Calculated properties

| crystal | functional | remark | result |
|---|---|---|---|
| melt-quenched amorphous SiSe<sub>4</sub> | a learned potential | - | mass density ρ<sub>m</sub> 3.480 g cm⁻³; total atom concentration 30.46 atoms/nm³; mean coordination number (MCN) 2.402 |
| melt-quenched amorphous Al<sub>24</sub>B<sub>16</sub>O<sub>60</sub> | r2SCAN+rVV10 | a learned potential made the glass | material density 2.673 g cm⁻³; tensile modulus 105 GPa; average coordination number of the cations 4.01; average nearest-neighbor bond length 1.676 Å; formation energy per atom (E<sub>form</sub>) -2.93 eV/atom |
| amorphous Si83Sr17 oxynitride with 83% N | r2SCAN+rVV10 | a learned potential made the glass | material density 3.306 g cm⁻³; tensile modulus 170 GPa; average coordination number of the cations 4.49; average nearest-neighbor bond length 1.988 Å; formation energy per atom (E<sub>form</sub>) -1.45 eV/atom |
| melt-quenched amorphous Hf–Al–O–N (26.9 at.% Hf, 9 at.% Al, 57.7 at.% O and 6.4 at.% N) | r2SCAN+rVV10 | a learned potential made the glass | material density 8.359 g cm⁻³; tensile modulus 161 GPa; average coordination number of the cations 5.90; average nearest-neighbor bond length 2.056 Å; formation energy per atom (E<sub>form</sub>) -3.39 eV/atom |
| melt-quenched amorphous Ta–Ba–O (21.2 at.% Ta, 13 at.% Ba and 65.9 at.% O) | r2SCAN+rVV10 | a learned potential made the glass | material density 6.795 g cm⁻³; tensile modulus 58.5 GPa; average coordination number of the cations 6.38; average nearest-neighbor bond length 2.344 Å; formation energy per atom (E<sub>form</sub>) -3.19 eV/atom |
| melt-quenched amorphous Sn–Ga–In–Mg–O (14.9 at.% Sn, 8.8 at.% Ga, 8 at.% In, 6.5 at.% Mg and 61.7 at.% O) | r2SCAN+rVV10 | a learned potential made the glass | material density 5.964 g cm⁻³; tensile modulus 113 GPa; average coordination number of the cations 5.36; average nearest-neighbor bond length 2.049 Å; formation energy per atom (E<sub>form</sub>) -1.97 eV/atom |
| amorphous Si49Ta45Y6 oxynitride with 6% N | a learned potential | - | mass density ρ<sub>m</sub> 4.693 g cm⁻³; total atom concentration 65.85 atoms/nm³; average coordination number of the cations 4.726 |
| melt-quenched amorphous Sn–Ga–W–Si–O (20.5 at.% Sn, 4.6 at.% Ga, 4.6 at.% W, 2.9 at.% Si and 67.4 at.% O) | r2SCAN+rVV10 | a learned potential made the glass | material density 6.115 g cm⁻³; tensile modulus 102 GPa; average coordination number of the cations 5.40; average nearest-neighbor bond length 1.984 Å; formation energy per atom (E<sub>form</sub>) -1.92 eV/atom |
| melt-quenched amorphous Al–Si–O–N (32 at.% Al, 10.7 at.% Si, 33.2 at.% O and 24.1 at.% N) | r2SCAN+rVV10 | a learned potential made the glass | material density 3.052 g cm⁻³; tensile modulus 185 GPa; average coordination number of the cations 4.27; average nearest-neighbor bond length 1.812 Å; formation energy per atom (E<sub>form</sub>) -2.31 eV/atom |
| melt-quenched amorphous In–Mg–Sn–W–O (11.1 at.% In, 11.1 at.% Mg, 8.9 at.% Sn, 5.9 at.% W and 63.1 at.% O) | r2SCAN+rVV10 | a learned potential made the glass | material density 6.106 g cm⁻³; tensile modulus 103 GPa; average coordination number of the cations 5.50; average nearest-neighbor bond length 2.058 Å; formation energy per atom (E<sub>form</sub>) -2.16 eV/atom |
| amorphous Ge41As20Te31Se8 | r2SCAN+rVV10 | a learned potential made the glass | material density 5.204 g cm⁻³; tensile modulus 31.3 GPa; average CN 3.02; average nearest-neighbor bond length 2.577 Å; formation energy per atom (E<sub>form</sub>) 0.0498 eV/atom |
| melt-quenched amorphous Ti<sub>27</sub>Si<sub>6.3</sub>O<sub>66.7</sub> | r2SCAN+rVV10 | a learned potential made the glass | material density 3.539 g cm⁻³; tensile modulus 106 GPa; average coordination number of the cations 5.20; average nearest-neighbor bond length 1.882 Å; formation energy per atom (E<sub>form</sub>) -3.21 eV/atom |
| melt-quenched amorphous Al<sub>34.7</sub>Mg<sub>6.6</sub>O<sub>58.7</sub> | r2SCAN+rVV10 | a learned potential made the glass | material density 3.079 g cm⁻³; tensile modulus 151 GPa; average coordination number of the cations 4.49; average nearest-neighbor bond length 1.836 Å; formation energy per atom (E<sub>form</sub>) -3.19 eV/atom |
| a-FeBP (atomic ratio Fe:B:P = 62:18:20) | r2SCAN | a learned potential made the glass | material density 6.585 g cm⁻³; average CN 11.0; average nearest-neighbor bond length 2.429 Å; formation energy per atom (E<sub>form</sub>) -0.0882 eV/atom |
| melt-quenched amorphous Ga–Zn–O (28 at.% Ga, 15.1 at.% Zn and 57 at.% O) | r2SCAN+rVV10 | a learned potential made the glass | material density 5.271 g cm⁻³; tensile modulus 101 GPa; average coordination number of the cations 4.32; average nearest-neighbor bond length 1.909 Å; formation energy per atom (E<sub>form</sub>) -1.87 eV/atom |
| amorphous Al38Hf36La26 oxynitride with 20% N | r2SCAN+rVV10 | a learned potential made the glass | material density 6.557 g cm⁻³; tensile modulus 117 GPa; average coordination number of the cations 5.55; average nearest-neighbor bond length 2.157 Å; formation energy per atom (E<sub>form</sub>) -3.11 eV/atom |